Calculated properties

Crystal  Space group  Functional  Result  measured
Cl₆Tl₄V  P4/mnc  r2SCAN+U+rVV10  energy above hull 6 meV/atom; density 5.92 g/cm³; formation energy with spin-orbit coupling -1.226 eV/atom  -
Li2SnGeSe4  Cm  r2SCAN+rVV10  energy above hull 14 meV/atom; cohesive energy 3.47 eV/atom; density 4.47 g/cm³; formation energy with spin-orbit coupling -0.769 eV/atom  -
CsK₂NpO₄  C2/m  r2SCAN+U  energy above hull 31 meV/atom; density 5.27 g/cm³  -
Na₂Po  Fm-3m  r2SCAN+rVV10  energy above hull 0.0 meV/atom; cohesive energy 2.51 eV/atom; density 4.15 g/cm³; formation energy with spin-orbit coupling -0.872 eV/atom  density 4.08 g/cm³ (fluorite type, calculated from lattice parameter)